tetragonal Ta$_2$PdSi$_2$ (space group P4/mbm) was studied in rev-vdW-DF2, where its average DOS within approximately ±0.2 eV of the Fermi level equals 0.509 states/eV per atom.

Within vdW-DF2, rhombohedral Hf$_2$VS$_6$ (space group R-3) (external pressure of 1 GPa) (remark: doubtful) is found to have an average DOS within approximately ±0.2 eV of the Fermi level of 0.509 states/eV per atom.

tetragonal Ti$_4$AuTl$_3$ (space group P4/mmm) was studied in r2SCAN+SOC, where its average DOS within approximately ±0.2 eV of the Fermi level equals 0.836 states/eV per atom.

orthorhombic Hf$_5$In$_3$ (space group Cmmm) was studied in HSE12s, where its average DOS within approximately ±0.2 eV of the Fermi level equals 0.596 states/eV per atom.

orthorhombic MnGaAl$_3$ (space group Imma) ((001) biaxial strain, ε = +0.75%) was studied in GGA-PBEsol, where its average DOS within approximately ±0.2 eV of the Fermi level equals 0.426 states/eV per atom, its spin polarization P close to the Fermi level equals -1.54 %, its max. atomic spin moment m$_s$ equals 0.691 μB, its strain energy E$_s$ equals 1.283 meV per atom and its mean in-plane stress σ$_∥$ (positive = tensile) equals 1.857 GPa.

tetragonal Cu$_4$Si (space group I4/m) (-0.5% strain applied along the [110] axis) was studied in DFT-LDA, where its average DOS within approximately ±0.2 eV of the Fermi level equals 0.254 states/eV per atom.

cubic Li$_2$RhGa (space group F-43m) was studied in HSE, where its average DOS within approximately ±0.2 eV of the Fermi level equals 0.268 states/eV per atom and its avg. Fermi velocity v$_F$ equals 9.626 10⁵ m/s.

Ni2AuAl5 (space group P2) was studied in v2-sregTM, where its average DOS within approximately ±0.2 eV of the Fermi level equals 0.311 states/eV per atom.

hexagonal Zr$_3$O (space group P6$_3$22) (external pressure of 5 GPa) was studied in r²SCAN, where its average DOS within approximately ±0.2 eV of the Fermi level equals 0.596 states/eV per atom.

tetragonal PdAu$_4$Ag$_3$ (space group I4/mmm) was studied in GGA-PBEsol, where its average DOS within approximately ±0.2 eV of the Fermi level equals 0.307 states/eV per atom.

Sc3Pd2Al4 (space group P-6) was studied in LAK, where its average DOS within approximately ±0.2 eV of the Fermi level equals 0.329 states/eV per atom.

CdAsI (space group P21/m) was studied in rMGGAC, where its average DOS within approximately ±0.2 eV of the Fermi level equals 0.177 states/eV per atom.

orthorhombic VPdAu (space group Pmmm) (-1% strain applied along the [001] axis) was studied in DFT-LDA, where its average DOS within approximately ±0.2 eV of the Fermi level equals 0.791 states/eV per atom.

trigonal Ti$_6$C (space group P-31m) (at the lattice parameters of Hf$_6$C) was studied in GGA-PBEsol, where its average DOS within approximately ±0.2 eV of the Fermi level equals 1.226 states/eV per atom.

Within SCAN, orthorhombic V$_2$Pt$_3$ (space group Immm) is found to have an average DOS within approximately ±0.2 eV of the Fermi level of 0.773 states/eV per atom.

orthorhombic AgAu$_2$Pb (space group Cmc2$_1$) was studied in HSE (remark: doubtful), where its average DOS within approximately ±0.2 eV of the Fermi level equals 0.262 states/eV per atom.